DFT results

Pt6Si5 (20-1) surface (space group P21/m, no. 11) / DFT (r2SCAN) / surface energy γ: 1.67 J m-2
ordered ZnSnSb0.5As1.5 (001) surface (space group C2, no. 5) / r2SCAN+rVV10 / surface energy γ: 0.72 J m-2
CdAg5Li2 (010) surface (space group Pbam, no. 55) / DFT (r2SCAN) / surface energy γ: 0.89 J m-2
Zr6O (11-22) surface (space group P-31m, no. 162) / DFT (r2SCAN) / surface energy γ: 1.92 J m-2
SnCdNa2S4 (101) surface (space group I-4, no. 82) / DFT (r2SCAN) (remark: may be polar) / surface energy γ: 0.41 J m-2
RuTmCe (001) surface (space group Pnma, no. 62) / DFT (r2SCAN) / surface energy γ: 1.11 J m-2
Ga8Cu3Lu3 (123) surface (space group Immm, no. 71) / DFT (r2SCAN) / surface energy γ: 1.16 J m-2
Gd3Ta12SbO36 (space group Cm), (100) surface / DFT (r2SCAN) / surface energy γ: 1.07 J m-2
Pd40HfMg8Sb7 (101) surface (space group I4/mmm, no. 139) / DFT (r2SCAN) / surface energy γ: 1.25 J m-2
ScSbS3 (0001) surface (space group R-3m, no. 166) / r2SCAN+D4 / surface energy γ: 0.11 J m-2
Ni3CoSi8 (111) surface (space group Pm-3m, no. 221), no spin / RPBE / surface energy γ: 0.97 J m-2
Ba4As2Se (001) surface (space group I-42d, no. 122) / DFT (r2SCAN) / surface energy γ: 0.59 J m-2